Calculated properties

With vdW-DF2, we obtain for the (010) surface plane of RuCo2Ni2Al5 [Amm2, No. 38] (4.0 Å film) (remark: doubtful: it includes the strain energy of another functional's geometry) an E_surf of 1.5 J m-2.

Calculations on a neutral Pt-on-Mg antisite in MgPt2Si2 [C2/m] (30-atom cell, from the pure elements) with HSE06 (remark: doubtful: it includes the strain energy of another functional's geometry) yield a formation energy of 1.2 eV.

Calculations on ScZrPtPd [F-43m, No. 216] with PBEsol yield a softest optical mode frequency at q = 0 (negative if unstable) of 48.38 cm^-1.

With LDA, we obtain for Pb_In in RbInAs [C2/m, No. 12] (1 in 12) (remark: doubtful: it includes the strain energy of another functional's geometry) a substitution energy E_sub of 0.8 eV.

With LDA, we obtain for Ge_In in MgIn2SnAs4 [I-42m, No. 121] (1 in 10) (remark: doubtful: it includes the strain energy of another functional's geometry) a substitution energy E_sub of 1.1 eV.

With r²SCAN, we obtain for HfTi2Ga2 [P4/mbm, No. 127] a density of states within about 0.4 eV of the Fermi energy of 0.918 states/eV per atom.

With HSE06, we obtain for a neutral Zr vacancy in HfZrTi4N6 [P3m1] (48-atom cell, from the pure elements) (remark: doubtful: it includes the strain energy of another functional's geometry) a formation energy of 2.5 eV.

With r2SCAN+SOC, we obtain for AgPd5Al9 [R3, No. 146] a computed energy band gap of 0.0 eV.

Calculations on neutral V_H (6-fold site) in a sheet of LaH2Cl (72-atom cell) with vdW-DF2 yield an electron affinity (EA) of 4.4 eV.

Calculations on a neutral Ag-on-In antisite in Y3PtAuAgIn3 [P3] (27-atom cell) with r²SCAN (remark: doubtful) yield a density of states within about 0.4 eV of the Fermi energy of 0.449 states/eV per atom.

Calculations on the (010) surface plane of WSi2C3 [Imm2, No. 44] (14.3 Å film) with HSE06 yield an electron work function of 5.4 eV.

With PBEsol, we obtain for the (110) surface plane of Zr2Ni2GaSb [I-42d, No. 122] (10.5 Å film) an E_surf of 2.0 J m-2.

With PBEsol, we obtain for ordered In0.75Ga0.25P0.75Sb0.25 [Amm2, No. 38] a Debye temperature (elastic) of 281.1 K.

Calculations on Mn substituting for Ag in AgInSe2 [R-3m] (25% Mn) with WC (remark: doubtful: the moment doesn't fit the electron count, so bands are partly filled on this k-mesh) yield a computed E_LUMO − E_HOMO of 0.000 eV.

Calculations on BeCdSi2P4 [I-4, No. 82] with HSE06 yield a directionally averaged hole effective mass (harmonic mean) of 0.322 m_0.

With r2SCAN+D3(BJ)+SOC, we obtain for a sheet of RhSbS3 [P21/m] (1 layer) a VBM depth below vacuum of 5.2 eV.

With PBEsol, we obtain for the (0001) surface of NiSe [P63/m] (7.5 Å film) an E_surf of 0.4 J m-2.

Calculations on Zr6CoAs2 [P31m, No. 157] with HSE06 yield a density of states within about 0.4 eV of the Fermi energy of 0.611 states/eV per atom.

Calculations on a neutral Ge vacancy (site 3 of 12) in Ge3Si [Pm] (64-atom cell, Si-rich) with PET-OMAD-S (machine-learned potential) yield a formation energy of 2.5 eV.

Calculations on the (010) surface plane of Ag4Al3 [Cm, No. 8] (4.4 Å film) with PBEsol yield an E_surf of 1.2 J m-2.

With HSE06, we obtain for TaCoAl2 [P4/mmm, No. 123] a computed energy band gap of 0.0 eV.

Calculations on La2Ir4GaAs3 [P-4m2, No. 115] with r²SCAN yield a unit-cell edge length a of 4.243 Å and a unit-cell parameter c of 10.32 Å.

With optB88-vdW, we obtain for Hf2CN4 [P-3m1] a computed energy band gap of 2.5 eV.

With PET-OMAD-S (machine-learned potential), we obtain for Mg6Pt5Ag [P2/m, No. 10] a ΔE_f of -0.7 eV/atom.

With PBEsol+U, we obtain for H4FeO2Br2 [C2/m, No. 12] a maximum local spin moment of 3.725 μ_B.

With HSE06, we obtain for the (001) surface plane of FeZn2 [I41/amd, No. 141] (21.8 Å film) (remark: doubtful: it includes the strain energy of another functional's geometry) an E_surf of 1.6 J m-2.

Calculations on YRu2BP [Cmcm] with PET-OMAD-S (machine-learned potential) yield a ΔE_f of -0.7 eV/atom.

With HSE06, we obtain for Zr4Zn2S [C2/m, No. 12] a density of states within about 0.2 eV of the Fermi energy of 0.672 states/eV per atom.

With PET-OMAD-S (machine-learned potential), we obtain for ordered Li2SiSe1.5S1.5 [P1, No. 1] a polycrystalline transverse sound velocity of 2.147 km/s and a Debye temperature (elastic) of 260.7 K.

Calculations on ZnGePAs [Cc] with PBEsol yield a bulk modulus K of 76 GPa.

With r2SCAN+rVV10, we obtain for the (010) surface of C54 TiGe2 [Fddd] (10.7 Å film) an electron work function of 4.7 eV.

Calculations on the (110) surface plane of La2AsSe [P4/mmm, No. 123] (9.1 Å film) with HISS yield a computed energy band gap of 0.0 eV.